Calculated properties

platinum silicide in No. 62, freestanding NW (wire axis ∥ [100], D = 0.98 nm), 28 atoms per repeat, as Pt14Si14
functional: RPBE on rescaled r2SCAN geometries
remark: partly reconstructed from the ideal cut
g(E$_{F}$), electronic density of states per atom at the Fermi level: 0.265 states/(eV atom)

titanium monosilicide in No. 62, random distribution of interstitial carbon, 6.2 per 100 lattice sites
functional: r2SCAN on PBEsol geometries
remark: the interstitials may not be on their most stable site
g(E$_{F}$), electronic density of states per atom at the Fermi level: 0.38 states/(eV atom)

non-crystalline Ta$_{36}$Ti$_{54}$N$_{10}$, melt-quenched
functional: PBEsol
remark: a learned potential made the glass
total DOS per atom at the Fermi energy: 1.1 states/(eV atom)

trimolybdenum silicide in No. 223, random distribution of interstitial oxygen, 6.2 per 100 lattice sites
functional: LDA on PBEsol geometries
remark: the interstitials may not be on their most stable site; not fully relaxed
g(E$_{F}$), electronic density of states per atom at the Fermi level: 0.50 states/(eV atom)

ditungsten nitride in No. 141, freestanding NW (wire axis ∥ [100], D = 0.93 nm), 24 atoms per repeat, as W16N8
functional: PBEsol on rescaled r2SCAN geometries
g(E$_{F}$), electronic density of states per atom at the Fermi level: 0.486 states/(eV atom)

zirconium disilicide in No. 63, freestanding NW (wire axis ∥ [001], D = 0.42 nm), 3 atoms per repeat, as ZrSi2
functional: PBEsol on rescaled r2SCAN geometries
remark: another spin state competes
g(E$_{F}$), electronic density of states per atom at the Fermi level: 0.982 states/(eV atom)

Al1 Pt1 in No. 198, self-supporting film (orientation (100), thickness 0.73 nm), 6 atomic layers, both faces Al/Pt-terminated and cut 0.92 Å above the next Al/Pt layer, with 4.2 Cl atoms/nm² adsorbed in an ordered layer on the top face
functional: RPBE on rescaled r2SCAN geometries
Fermi-level DOS normalized per conductor atom: 0.277 states/(eV atom)

non-crystalline Ta$_{72}$Al$_{18}$C$_{10}$, melt-quenched
functional: PBEsol
remark: a learned potential made the glass
total DOS per atom at the Fermi energy: 0.68 states/(eV atom)

Mo2N in I41/amd, free-standing 0.48 nm diameter [110] nanowire, 9 atoms per repeat, as Mo6N3
functional: RPBE on rescaled r2SCAN geometries
remark: partly reconstructed from the ideal cut; functionals differ widely on its moments
g(E$_{F}$), electronic density of states per atom at the Fermi level: 0.361 states/(eV atom)

NiSi in Pnma, randomly placed Mg atoms on Si sites, 3.1 per 100 lattice sites, or 6% of the Si sites
functional: LDA on PBEsol geometries
g(E$_{F}$), electronic density of states per atom at the Fermi level: 0.25 states/(eV atom)

nickel monoaluminide in No. 221, randomly distributed Sn_Al substitutional defects, 6.1 per 100 lattice sites, or 12% of the Al sites
functional: r2SCAN on PBEsol geometries
g(E$_{F}$), electronic density of states per atom at the Fermi level: 0.37 states/(eV atom)

amorphous Ta54Si36N10, melt-quenched
functional: PBEsol
remark: a learned potential made the glass
total DOS per atom at the Fermi energy: 0.48 states/(eV atom)